First-principles data

Crystal; Symmetry; Theory; Result; measured
K3NiPd2F9; #164; r²SCAN+U; density 4.25 g/cc; -
(S8)3(AsI3); #160; r²SCAN+D4; "density 2.61 g/cc; ΔE vs. competing phases 0 meV per atom"; -
CsAuGa; #14; DFT-r2SCAN; "density 5.65 g/cc; ΔE vs. competing phases 231 meV per atom; cohesive energy per atom 2.43 eV/atom"; -
Li3Y3FeGe2; P-62m; DFT-PBE; "density 4.38 g/cc; ΔE vs. competing phases 176 meV per atom; cohesive energy per atom 3.64 eV/atom; electronic density of states at the Fermi level N(E_F) 0.73 per eV per atom"; -
CmNiOs; #74; DFT-r2SCAN; "density 16.24 g/cc; ΔE vs. competing phases 17 meV per atom; cohesive energy per atom 5.78 eV/atom; electronic density of states at the Fermi level N(E_F) 0.73 per eV per atom"; -
orthorhombic La2CoO4; -; r²SCAN+U; "density 6.83 g/cc; ΔE vs. competing phases 11 meV per atom"; -
Cs2NbPb2Sn3; #63; DFT-r2SCAN; "density 5.23 g/cc; ΔE vs. competing phases 95 meV per atom; cohesive energy per atom 3.10 eV/atom; electronic density of states at the Fermi level N(E_F) 0.57 per eV per atom"; -
LiCrTe2; #164; r²SCAN+rVV10; "density 5.65 g/cc; ΔE vs. competing phases -20 meV per atom; cohesive energy per atom 3.34 eV/atom"; -
Na2CoS2; #72; r²SCAN+rVV10; "density 2.83 g/cc; ΔE vs. competing phases 2 meV per atom; cohesive energy per atom 3.65 eV/atom"; -
Ni2MoGa; #139; DFT-PBE; "density 9.09 g/cc; ΔE vs. competing phases 184 meV per atom; cohesive energy per atom 4.68 eV/atom; electronic density of states at the Fermi level N(E_F) 0.99 per eV per atom"; -
hexagonal EuCl3; -; DFT-r2SCAN; "density 4.25 g/cc; cohesive energy per atom 3.79 eV/atom"; density 4.414 g/cm³ (hexagonal, 298 K, X-ray density)
K2Be3SiAs4; C222; DFT-PBE; "density 3.45 g/cc; ΔE vs. competing phases -20 meV per atom; cohesive energy per atom 3.28 eV/atom"; -
BeSbF5; P21/c; r²SCAN+rVV10; "density 3.89 g/cc; ΔE vs. competing phases 32 meV per atom; cohesive energy per atom 4.50 eV/atom"; -
EuZr4S5; #166; DFT-r2SCAN; "density 5.86 g/cc; ΔE vs. competing phases 234 meV per atom; cohesive energy per atom 5.72 eV/atom; electronic density of states at the Fermi level N(E_F) 0.48 per eV per atom"; -
RbCa2IO6; #162; DFT-PBE; "density 3.05 g/cc; ΔE vs. competing phases -91 meV per atom; cohesive energy per atom 4.20 eV/atom"; -
HgTl2SiPo4; I-42m; r²SCAN+rVV10; "density 9.25 g/cc; ΔE vs. competing phases 14 meV per atom; cohesive energy per atom 2.62 eV/atom"; -
Na2PtBr6; #148; r²SCAN+rVV10; "density 4.84 g/cc; cohesive energy per atom 2.92 eV/atom"; -
Mn2VCl6; P-31m; r²SCAN+U; density 3.16 g/cc; -
K2CoMnO4; I-4; DFT-r2SCAN; "density 3.63 g/cc; ΔE vs. competing phases 41 meV per atom; cohesive energy per atom 4.34 eV/atom; electronic density of states at the Fermi level N(E_F) 0.26 per eV per atom"; -
Rb2NiP2; Cmcm; DFT-r2SCAN; "density 3.53 g/cc; ΔE vs. competing phases 234 meV per atom; cohesive energy per atom 2.92 eV/atom; electronic density of states at the Fermi level N(E_F) 0.47 per eV per atom"; -
Mo3Zn; Pm-3n; DFT-r2SCAN; "density 9.79 g/cc; cohesive energy per atom 4.56 eV/atom; electronic density of states at the Fermi level N(E_F) 0.62 per eV per atom"; -
Na2CdH4; #55; DFT-r2SCAN; "density 3.03 g/cc; ΔE vs. competing phases 82 meV per atom; cohesive energy per atom 1.88 eV/atom"; -
Ta3VS6; #182; r²SCAN+rVV10; "density 7.50 g/cc; ΔE vs. competing phases -47 meV per atom; cohesive energy per atom 6.22 eV/atom; electronic density of states at the Fermi level N(E_F) 0.05 per eV per atom"; -
TaN2; #14; DFT-r2SCAN; "density 11.50 g/cc; ΔE vs. competing phases 324 meV per atom; cohesive energy per atom 6.65 eV/atom"; -
Zr3N4; #173; DFT-PBE; "density 5.13 g/cc; ΔE vs. competing phases 106 meV per atom; cohesive energy per atom 7.10 eV/atom"; Zr3N4 (phase not stated): density 5.9 g/cm³
RbTe; #189; DFT-PBE; "density 3.60 g/cc; ΔE vs. competing phases -17 meV per atom; cohesive energy per atom 2.44 eV/atom"; -
Co6P; #123; DFT-r2SCAN; "density 8.20 g/cc; ΔE vs. competing phases 156 meV per atom; cohesive energy per atom 4.57 eV/atom; electronic density of states at the Fermi level N(E_F) 0.93 per eV per atom"; -
Mg3O(CN2)2; #164; DFT-r2SCAN; "density 2.71 g/cc; ΔE vs. competing phases 28 meV per atom; cohesive energy per atom 5.41 eV/atom"; -
Li2HSCl; #62; DFT-r2SCAN; "density 1.54 g/cc; cohesive energy per atom 3.25 eV/atom"; -
Pd2SI2; I41/amd; DFT-r2SCAN; "density 5.42 g/cc; ΔE vs. competing phases 15 meV per atom; cohesive energy per atom 3.08 eV/atom"; -
AgCu2VSe4; #111; r²SCAN+rVV10; "density 5.38 g/cc; ΔE vs. competing phases 13 meV per atom; cohesive energy per atom 3.88 eV/atom"; -
Cs2BiTaO6; #225; DFT-r2SCAN; "density 8.40 g/cc; ΔE vs. competing phases 192 meV per atom; cohesive energy per atom 4.72 eV/atom"; -